Calculated properties

At the optB88-vdW//rev-vdW-DF2 level, CH3CH2CH2C/RhAl(110) with mixed Al/Rh termination (remark: the same calculation in rev-vdW-DF2 missed its lab check) shows a formation energy (reference species: CH4(g), H2(g)) of 3.34 eV.

At the r²SCAN level, the coincidence interface of Mo(110) with β-Si3N4(0001) (matched at 15:2 surface cells, rotated by 19.5°, Si3N4 strained by 3.6% and 1.5%) (remark: an idealized interface; the partner is strained, as a thick film wouldn't be; a lower structure may exist) shows a minimum interfacial Mo-N distance of 2.11 Å and a minimum interfacial Mo-Si distance of 2.39 Å.